r2SCAN+D3(BJ) run on AuIn2Sb2 [No. 2] (remark: doubtful: it includes the strain energy of another functional's geometry) finished: heat of formation = -0.04 eV atom⁻¹
r2SCAN+D4 run on sodium gallate [No. 156] finished: heat of formation = -1.76 eV atom⁻¹
WC run on NbNiCuAl [P4mm] (remark: doubtful: it includes the strain energy of another functional's geometry) finished: heat of formation = -0.28 eV atom⁻¹
MACE-MPA-0 (machine-learned potential) run on Cu2PS2Y [No. 139] finished: heat of formation = -0.52 eV atom⁻¹
PBEsol run on LaO7ScSi2 [No. 5] finished: heat of formation = -3.20 eV atom⁻¹
vdW-DF-cx run on MoSe4Sn [No. 187] finished: heat of formation = -0.31 eV atom⁻¹
PBEsol run on InGaAlSb3 [Imm2] finished: heat of formation = -0.09 eV atom⁻¹
PBE run on Co2FeMnNi4 [No. 25] (remark: doubtful: it includes the strain energy of another functional's geometry) finished: heat of formation = -0.05 eV atom⁻¹
r2SCAN run on AlBi2CoO6 [No. 146] finished: heat of formation = -1.77 eV atom⁻¹
r2SCAN run on MoO6W [No. 123] (remark: doubtful: it includes the strain energy of another functional's geometry) finished: heat of formation = -2.11 eV atom⁻¹
PBEsol run on sodium hydroxide [No. 57] finished: heat of formation = -1.37 eV atom⁻¹; vs measured: NaOH (Cmcm): formation enthalpy -427.77 kJ/mol (298 K)
LDA run on GaGe2SbTe5 [No. 156] finished: heat of formation = -0.12 eV atom⁻¹
PBE run on Br2KPZr [No. 187] finished: heat of formation = -1.26 eV atom⁻¹
PBE+D3(BJ) run on Al8Se5S3 [P3m1] finished: heat of formation = -0.74 eV atom⁻¹
PBE run on ClScTe, free-standing 2D crystal finished: heat of formation = -1.43 eV atom⁻¹
r2SCAN+rVV10 run on HfMoN2 [No. 164] (remark: doubtful: it includes the strain energy of another functional's geometry) finished: heat of formation = -1.08 eV atom⁻¹